- cubic SrHfO3 (space group Pm-3m), neutral oxygen self-interstitial, 40 atoms per supercell: DFT-LDA net spin magnetic moment per cell 2 μ_B, maximum spin magnetic moment on a single atom 0.981 μ_B
- Li4OI2, neutral vacancy on the iodine sublattice in a sheet, 28 atoms per supercell: DFT-LDA (remark: doubtful: the moment doesn't fit the electron count, so bands are partly filled on this k-mesh) net spin magnetic moment per cell 0.778 μ_B, maximum spin magnetic moment on a single atom 0.011 μ_B
- yttrium aluminum oxide YAlO3 (space group R32), nitrogen on the oxygen site (next to 2 Al and 2 Y), 8.33% N-doped: r²SCAN net spin magnetic moment per cell 0.998 μ_B
- Al4PAs2Sb (space group Pm), neutral arsenic self-interstitial, 32 atoms per supercell: HSE06@PBE net spin magnetic moment per cell 1 μ_B, maximum spin magnetic moment on a single atom 0.185 μ_B
- Li2TaNbO6 (space group R3), neutral Nb vacancy, 40-atom cell: BLYP net spin magnetic moment per cell 5 μ_B, maximum spin magnetic moment on a single atom 0.947 μ_B
- molybdenum tungsten selenide MoWSe4 (space group P-6m2), neutral vacancy on the tungsten sublattice, 24 atoms per supercell: PBE+D3(BJ) (remark: doubtful: the moment doesn't fit the electron count, so bands are partly filled on this k-mesh) net spin magnetic moment per cell 0.750 μ_B, maximum spin magnetic moment on a single atom 0.106 μ_B
- Ge15Si (space group P3m1), neutral vacancy on the germanium sublattice (site 3 of 15), 48 atoms per supercell: HSE (remark: doubtful: the moment doesn't fit the electron count, so bands are partly filled on this k-mesh) net spin magnetic moment per cell 1 μ_B, maximum spin magnetic moment on a single atom 0.143 μ_B
- Rb3Cr2Cl9 (space group P63/mmc), Ta substituting for Cr, 1 in 4: GGA-PBEsol (remark: doubtful: the moment doesn't fit the electron count, so bands are partly filled on this k-mesh) net spin magnetic moment per cell 7.184 μ_B, maximum spin magnetic moment on a single atom 2.591 μ_B
- SnSiGe2 (space group P3m1), neutral vacancy on the germanium sublattice (site 6 of 6), 36 atoms per supercell: HSE03 (remark: doubtful) net spin magnetic moment per cell 0.493 μ_B, maximum spin magnetic moment on a single atom 0.136 μ_B
- PtCoO2 delafossite, copper on the cobalt site, 25% Cu-doped: GGA-PBE (remark: doubtful) net spin magnetic moment per cell 1.514 μ_B
- magnesium zinc oxide Mg3Zn2O5 (space group I4/mmm), neutral vacancy on the zinc sublattice, 50 atoms per supercell: r²SCAN (remark: doubtful: the moment doesn't fit the electron count, so bands are partly filled on this k-mesh) net spin magnetic moment per cell 0.667 μ_B, maximum spin magnetic moment on a single atom 0.109 μ_B
- SiGe (space group P3m1), Sb substituting for Si (site 2 of 6), 1 in 18: GGA-PBEsol (remark: doubtful) net spin magnetic moment per cell 0.222 μ_B, maximum spin magnetic moment on a single atom 0.003 μ_B
- GaAlO3 (space group R32), Pb substituting for Ga, 1 in 8: r²SCAN net spin magnetic moment per cell 1 μ_B, maximum spin magnetic moment on a single atom 0.242 μ_B
- potassium titanium fluoride K2TiF6 (space group P-3m1), neutral vacancy on the potassium sublattice, 27 atoms per supercell: GGA-PBEsol net spin magnetic moment per cell 1 μ_B, maximum spin magnetic moment on a single atom 0.091 μ_B
- beta-Ge3N4 (space group P63/m), carbon on the nitrogen site (site 1 of 2), 1 out of 16: GGA-PBEsol net spin magnetic moment per cell 1 μ_B, maximum spin magnetic moment on a single atom 0.241 μ_B
- SnSi3O8 (space group Immm), neutral vacancy on the silicon sublattice (site 1 of 2), 48 atoms per supercell: r²SCAN+D3(BJ) net spin magnetic moment per cell 3.926 μ_B, maximum spin magnetic moment on a single atom 0.409 μ_B
- indium aluminum nitride InAl2N3 (space group Cmc21), carbon on the nitrogen site (3-fold site), 16.7% C-doped: GGA-PBE net spin magnetic moment per cell 1 μ_B, maximum spin magnetic moment on a single atom 0.347 μ_B
- InB5N6 (space group Cm), C substituting for N (site 4 of 4), 5.56% C: LAK net spin magnetic moment per cell 1 μ_B, maximum spin magnetic moment on a single atom 0.351 μ_B
- inverse perovskite LiBaH3, neutral vacancy on the hydrogen sublattice, 40 atoms per supercell: PBEsol+D3(BJ) net spin magnetic moment per cell 0.999 μ_B, maximum spin magnetic moment on a single atom 0.026 μ_B
- ilmenite NiTiO3 (space group R-3), neutral vacancy on the oxygen sublattice, 40 atoms per supercell: r²SCAN (remark: not the ground state) net spin magnetic moment per cell 14 μ_B, maximum spin magnetic moment on a single atom 1.596 μ_B
- Co-Ag-Al compound CoAgAl2 (space group P4/mmm), nickel on the cobalt site, with 25% nickel and -3% equibiaxial strain parallel to (001) in the ordered crystal's frame: GGA-PBEsol (remark: doubtful) net spin magnetic moment per cell 0.964 μ_B
- Sn3GeSi2N8 (space group Pm), carbon on the nitrogen site (site 2 of 8), 6.25% C-doped: GGA-PBEsol (remark: doubtful) net spin magnetic moment per cell 0.500 μ_B, maximum spin magnetic moment on a single atom 0.210 μ_B
- barium zirconium titanium oxide Ba2ZrTiO6 (space group Fm-3m), neutral vacancy on the titanium sublattice, 40 atoms per supercell: r²SCAN (remark: doubtful: the moment doesn't fit the electron count, so bands are partly filled on this k-mesh) net spin magnetic moment per cell 3.334 μ_B, maximum spin magnetic moment on a single atom 0.436 μ_B
- gallium aluminum arsenide GaAl2As3 (space group Cm), neutral vacancy on the arsenic sublattice (site 1 of 6), 36 atoms per supercell: GGA-PBEsol (remark: doubtful) net spin magnetic moment per cell 0.444 μ_B, maximum spin magnetic moment on a single atom 0.037 μ_B